Computed values

Measurements on Bi (phase not stated) find a mean surface energy of 0.5 J/m² (513 K).
Task: estimate the DFT (PBE) result for the bismuth-I(0001) surface (t_film = 15.5 Å) (remark: doubtful: it includes the strain energy of another functional's geometry).
Answer: E_surf 0.17 J m⁻²

Q: What does DFT (PBE) give for the Zr2CN(11-20) surface (space group #166) (t_film = 6.5 Å) (remark: doubtful: it includes the strain energy of another functional's geometry)?
A: The E_surf is 3.00 J m⁻².

Task: estimate the r2SCAN+D4 result for the delafossite copper gallium oxide(11-20) surface (space group #166) (t_film = 7.4 Å).
Answer: E_surf 1.42 J m⁻²

Task: estimate the vdW-DF-C09 result for the InBPAs(11-20) surface (space group #156) (t_film = 7.4 Å) (remark: doubtful: it includes the strain energy of another functional's geometry).
Answer: E_surf 0.45 J m⁻²

Q: What does DFT (PBE) give for the wurtzite aluminum arsenide(10-10) surface (t_film = 14.0 Å)?
A: The E_surf is 0.62 J m⁻².

Q: What does PET-OMAD-S (machine-learned potential) give for the InAgAu3(11-20) surface (space group #156) (t_film = 6.9 Å)?
A: The E_surf is 0.88 J m⁻².

Experiment gives NbC (Fm-3m) a mean surface energy of 2.35 J/m².
Q: What does DFT (PBE) give for the niobium carbide(10-10) surface (space group #194) (t_film = 5.4 Å)?
A: The E_surf is 2.38 J m⁻².

Q: What does DFT (PBE) give for the RuWO4(100) surface (space group #65) (t_film = 10.2 Å)?
A: The E_surf is 1.48 J m⁻².

Task: estimate the MACE-MPA-0 (machine-learned potential) result for the (001) surface of W3GeSi5 (space group C2) (13.3 Å film).
Answer: E_surf 1.79 J m⁻²

Task: estimate the DFT (r2SCAN) result for the Al2RhIr(110) surface (space group #123) (t_film = 8.4 Å).
Answer: E_surf 2.10 J m⁻²

Task: estimate the DFT (PBEsol) result for the (100) surface of Mo2Ga5 (space group P4/mbm) (9.1 Å film) (remark: doubtful: it includes the strain energy of another functional's geometry).
Answer: E_surf 1.64 J m⁻²

Task: estimate the DFT (PBEsol) result for the (100) surface of Sr2HfZrO6 (space group I4/m) (8.6 Å film).
Answer: E_surf 1.26 J m⁻²

Q: What does MACE-MPA-0 (machine-learned potential) give for the Al2CS(11-20) surface (space group #160) (t_film = 8.5 Å)?
A: The E_surf is 0.96 J m⁻².

Task: estimate the PW91 result for the tin monophosphide(100) surface (space group #107) (t_film = 9.5 Å) (remark: doubtful: it includes the strain energy of another functional's geometry).
Answer: E_surf 0.58 J m⁻²

Q: What does r2SCAN+D4 give for the (10-10) surface of MgCd2Zn3O6 (space group P31m) (10.2 Å film) (remark: doubtful: it includes the strain energy of another functional's geometry)?
A: The E_surf is 1.08 J m⁻².

Task: estimate the DFT (r2SCAN) result for the InBP2(11-20) surface (space group #160) (t_film = 5.4 Å).
Answer: E_surf 0.22 J m⁻²

Q: What does SevenNet-0 (machine-learned potential) give for the (100) surface of YCuAs2 (space group P4/nmm) (5.8 Å film)?
A: The E_surf is 0.90 J m⁻².

Task: estimate the SevenNet-0 (machine-learned potential) result for the MoSi(001) surface (space group #198) (t_film = 7.3 Å).
Answer: E_surf 1.70 J m⁻²

Task: estimate the PBE+D4 result for the (10-10) surface of AgHF2 (space group R-3m) (6.7 Å film) (remark: doubtful: it includes the strain energy of another functional's geometry).
Answer: E_surf 0.33 J m⁻²

Task: estimate the DFT (PBE) result for the (11-20) surface of InAl2As3 (space group P3m1) (8.3 Å film).
Answer: E_surf 0.56 J m⁻²

Task: estimate the DFT (PBEsol) result for the Cu4Pt(001) surface (space group #71) (t_film = 6.5 Å).
Answer: E_surf 2.06 J m⁻²

Q: What does DFT (PBE) give for the (11-20) surface of GaAlAsBi (space group R3m) (6.5 Å film)?
A: The E_surf is 0.40 J m⁻².

Q: What does AM05 give for the orthorhombic magnesium germanium nitride(100) surface (space group #33) (t_film = 13.7 Å) (remark: doubtful: it includes the strain energy of another functional's geometry)?
A: The E_surf is 1.76 J m⁻².

Task: estimate the vdW-DF result for the WTa(100) surface (space group #65) (t_film = 6.5 Å) (remark: doubtful: it includes the strain energy of another functional's geometry).
Answer: E_surf 3.52 J m⁻²